Calculated properties

C₉H₁₁ClN₆O₂ (P2₁, #4)
functional: r2SCAN+rVV10
C 2p orbital occupancy per atom: 2.5
centre of gravity of the occupied C 2p states with respect to the top of the valence band: -5.45 eV
H 1s orbital occupancy per atom: 0.7
centre of gravity of the occupied H 1s states with respect to the top of the valence band: -5.31 eV
O 2p orbital occupancy per atom: 4.6
centre of gravity of the occupied O 2p states with respect to the top of the valence band: -3.17 eV

Mg₆ScS₈ (Fm3̄m, #225)
functional: r²SCAN
small-sphere absorption in water over the 400–700 nm range: 0.68 μm²/μm³
small-sphere absorption in water over the 700–1350 nm range: 12 μm²/μm³

NaCl-type thorium monosulfide
functional: r²SCAN
interband part of Im ε(ω) at a photon energy of 3 eV: 2.8
interband part of Im ε(ω) at a photon energy of 5 eV: 1.5

Ca₂NiPd₃Sb₄ (P4̄m2, #115)
functional: r²SCAN
interband part of Im ε(ω) at a photon energy of 3 eV: 8.1
interband part of Im ε(ω) at a photon energy of 5 eV: 8.1

C₉H₁₇NO₂ (P1̄, #2)
functional: r2SCAN+rVV10
average C Bader charge: 0.24 e
average H Bader charge: 0.09 e
average O Bader charge: -1.28 e
average N Bader charge: -1.17 e

Sr₂PdCu (P2₁/m, #11)
functional: r²SCAN
reflectance at 450 nm: 43 %
reflectance at 550 nm: 50 %
reflectance at 633 nm: 55 %
reflectance at 650 nm: 56 %

FeNi₈Si₂ (Immm, #71)
functional: r²SCAN
average QTAIM atomic volume of Fe: 10.1 Å³
average QTAIM atomic volume of Ni: 11.2 Å³
average QTAIM atomic volume of Si: 10.4 Å³

Sr₂CuGa₃Al₄ (P4̄m2, #115)
functional: r²SCAN
Al 3p orbital occupancy per atom: 2.3
normalized first moment of the occupied Al 3p projected density of states about EF: -3.17 eV